{"compound": "MgB2C2", "space_group": "Pnnm", "method": "HSE06", "calculated energy gap [eV]": 2.25}
{"compound": "barium lead lutetium oxide BaPbLu4O8", "space_group": "Amm2", "system": "ε_biax = +3% in the (001) plane, all other strains zero", "method": "DD-PBE0+SOC", "calculated energy gap [eV]": 4.39}
{"compound": "intermetallic ScAgCd2", "space_group": "Fm-3m", "method": "HSEsol", "calculated energy gap [eV]": 0.00}
{"compound": "Ga2Ge2O7", "space_group": "C2/m", "system": "in the Sc2Ge2O7 lattice", "method": "EV93", "calculated energy gap [eV]": 2.09}
{"compound": "Mo2S3Te", "space_group": "Pm", "method": "HSE06+D3(BJ)", "calculated energy gap [eV]": 1.07}
{"compound": "L12 Cu3Pd", "space_group": "Pm-3m", "method": "WC", "calculated energy gap [eV]": 0.00, "measured": "Cu3Pd (Fm-3m): band gap 0 eV (a metal, no gap)"}
{"compound": "RbCs3HFBr2", "space_group": "Pm", "method": "HSE06", "calculated energy gap [eV]": 4.43}
{"compound": "ZnGeN2", "space_group": "I-42d", "method": "WC", "calculated energy gap [eV]": 1.63, "measured": "ZnGeN2 (Pna21): band gap 3.4 eV (direct)"}
{"compound": "intermetallic SrLa", "space_group": "P-6m2", "system": "in the CaLa lattice", "method": "HSE06", "calculated energy gap [eV]": 0.00}
{"compound": "platinum aluminum germanide PtAl4Ge", "space_group": "P4/mmm", "method": "HSE06", "calculated energy gap [eV]": 0.00}
{"compound": "TaMo5", "space_group": "Cmmm", "system": "+1% biaxial strain in the (001) plane", "method": "AM05", "calculated energy gap [eV]": 0.00}
{"compound": "InGeTe2", "space_group": "R-3m", "method": "optB86b-vdW", "calculated energy gap [eV]": 0.00}